First-principles data

[vdW-DF-cx] Ge4Pb3Si (Amm2): volume = 29 Å^3/atom
[SevenNet-0 (machine-learned potential)] YRu2In2C (P4/mmm): wavenumber of the lowest-lying optical phonon at the Brillouin zone centre (negative if imaginary) = -50.49 cm⁻¹
[DFT-HSE06] Sn2Te3 (R-3m): density of states within about 0.2 eV of the Fermi energy = 0.490 states/eV per atom
[GW (G₀W₀@r²SCAN)] HgS6Te2Zn7 (P3m1): calculated band-gap energy = 1.2 eV